Compound; Space group; Method; Remark; Energy of mixing ΔE_mix (reference states: NiSn2 and NiIn2, both in space group Fm-3m) [meV atom⁻¹]
Ni2InSn3; Pn-3m; DFT-PBEsol; doubtful; -26.54